DFT results

Q: What does PBEsol give for monoclinic Cd₄ZnSTeSe₃ (C2) (uniaxial [010] strain of +2.4%)?
A: The volume per atom is 27.3 Å3/atom.

Task: estimate the MACE-MPA-0 (machine-learned potential) result for tetragonal Na₂TiWN₄ (I-4).
Answer: volume per atom 15.0 Å3/atom

Task: estimate the HSE06 result for orthorhombic NbPt (Pnma).
Answer: volume per atom 16.4 Å3/atom

Task: estimate the r2SCAN result for stannite copper cadmium germanium selenide (I-42m) ((001)-plane biaxial strain: -2%).
Answer: volume per atom 22.8 Å3/atom